fluorinated monoclinic HfO2(001) with 7.6 × 10¹⁴ bridging F atoms/cm², F atom (bonded to C; one of 2 alike) of intact adsorbed CHF3, coverage 0.95 per nm²
functional: r²SCAN ΔSCF on r²SCAN+rVV10 geometries
remark: its lab check passed, but had no case like this; one of several forms of this termination; the surface is metastable, as it has a lower form
F 1s binding energy (referenced to the vacuum level of the adsorbate-free surface, calibrated to one measured line): 694.30 eV